First-principles data

CH₃C(CH)CH₃(a) → CH₃C(C)CH₃(a) + H(a) on the Rh(111) facet | optB88-vdW//rev-vdW-DF2 (remark: the same calculation in rev-vdW-DF2 missed its lab check) | activation energy (E_a) relative to the adsorbed reactant state: 0.15 eV
the reaction Ru(tmm)* → Ru(CH2C(CH)CH2)* + H* on Ru(10-15), tmm: trimethylenemethane | optB88-vdW//rev-vdW-DF2 (remark: the same calculation in rev-vdW-DF2 missed its lab check) | activation energy (E_a) relative to the adsorbed reactant state: 0.75 eV
CH₂C* dissociation to CHC* + H* on I/Ir(111) with 3.9 I atoms/nm², A = 1.03 nm² | RPBE//rev-vdW-DF2 | activation energy (E_a) relative to the adsorbed reactant state: 1.64 eV | reverse activation barrier from the separately adsorbed products: 0.62 eV | TS energy shift, covered minus clean surface, gas-referenced: 0.63 eV
CNH₂_ad → CNH_ad + H_ad on TiSi₂(021) (C49 phase, Si termination, axes b > c > a) | r2SCAN+rVV10//rev-vdW-DF2 (remark: the same calculation in rev-vdW-DF2 missed its lab check) | activation energy (E_a) relative to the adsorbed reactant state: 1.18 eV
reaction Mo(PhEt)2* → Mo(cyclo[C(CHCH3)CHCHCHCHCH])(PhEt)* + H* on Mo(110) precovered with 0.6 PhEt per nm², 1.75 nm² cell, PhEt: ethylbenzene | RPBE//rev-vdW-DF2 (remark: the reactant is unbound in this method, so this means little) | activation energy (E_a) relative to the adsorbed reactant state: 0.21 eV
dissociation of adsorbed SiF₃I into SiF₂I* and F* on Si-terminated CoSi₂(111) | r2SCAN+rVV10//rev-vdW-DF2 (remark: the same calculation in rev-vdW-DF2 missed its lab check; a lower path, on which other bonds change too, may exist) | activation energy (E_a) relative to the adsorbed reactant state: 1.09 eV | transition-state energy relative to the gas-phase reactant: 0.73 eV
the reaction AlH(N(CH3)3)* → AlH* + N(CH3)3* on Al-terminated γ-TiAl(110) | optB88-vdW//rev-vdW-DF2 (remark: the same calculation in rev-vdW-DF2 missed its lab check) | activation energy (E_a) relative to the adsorbed reactant state: 0.34 eV
dissociation of adsorbed C₂H₄ into CH₂CH* and H* on Si-terminated TaSi₂(101̄2) | RPBE//rev-vdW-DF2 | activation energy (E_a) relative to the adsorbed reactant state: 0.77 eV | transition-state energy relative to the gas-phase reactant: 0.40 eV
reaction Al(CH3CH(CH2)CH3)(EtCp)* → Al(CH3CH(CH2)CH3)* + (EtCp)* on Al/Ir-terminated IrAl(110) | optB88-vdW//rev-vdW-DF2 (remark: the same calculation in rev-vdW-DF2 missed its lab check) | activation energy (E_a) relative to the adsorbed reactant state: 0.20 eV
surface reaction COOH(a) → CO(a) + OH(a) over Ni-terminated Ni₂Si(100) (δ phase, axes b < a < c) | rev-vdW-DF2 (remark: this method missed its lab check) | activation energy (E_a) relative to the adsorbed reactant state: 0.25 eV
reaction SiH2I2* → SiH2I* + I* on Si-terminated ZrSi2(021) (axes c < a < b) | optB88-vdW//rev-vdW-DF2 (remark: the same calculation in rev-vdW-DF2 missed its lab check) | activation energy (E_a) relative to the adsorbed reactant state: 0.05 eV | transition-state energy relative to the gas-phase reactant: -0.68 eV
elementary step Rh(C₂H₅)* → Rh* + C₂H₅* on the Al/Rh-terminated RhAl(110) slab | r2SCAN+rVV10//rev-vdW-DF2 (remark: the same calculation in rev-vdW-DF2 missed its lab check) | activation energy (E_a) relative to the adsorbed reactant state: 0.86 eV
elementary step acac* → CH₃CCHC(CH₃)O* + O* on NiAl(110) terminated by both Al and Ni, acac: acetylacetonate | optB88-vdW//rev-vdW-DF2 (remark: the same calculation in rev-vdW-DF2 missed its lab check) | activation energy (E_a) relative to the adsorbed reactant state: 0.58 eV
CH₃O transfer from adsorbed Al(CH₃CH(CH₂)CH₃)(CH₃O) to the Al-terminated Al₃Ta(110) surface leaving adsorbed Al(CH₃CH(CH₂)CH₃) | RPBE//rev-vdW-DF2 | activation energy (E_a) relative to the adsorbed reactant state: 0.84 eV
reaction MoH(Cp)* → Mo(Cp)* + H* on Si-terminated hexagonal MoSi2(10-11) | optB88-vdW//rev-vdW-DF2 (remark: the same calculation in rev-vdW-DF2 missed its lab check) | activation energy (E_a) relative to the adsorbed reactant state: 0.74 eV
the reaction CH3CCHCCH2* → CH2CCHCCH2* + H* on Sc/Si-terminated ScSi(010) (axes c < a < b) | RPBE//rev-vdW-DF2 | activation energy (E_a) relative to the adsorbed reactant state: 1.08 eV
MoO₂(HCl)N_ads → MoO₂N_ads + HCl_ads on Mo₂N(001) (β phase, Mo/N surface termination) | rev-vdW-DF2 (remark: this method missed its lab check; only an estimate, as no saddle converged; further bonds break past the saddle) | activation energy (E_a) relative to the adsorbed reactant state: 0.03 eV
the reaction SiCl2I* → SiCl2* + I* on Si-terminated NbSi2(10-12) | RPBE//rev-vdW-DF2 | activation energy (E_a) relative to the adsorbed reactant state: 0.09 eV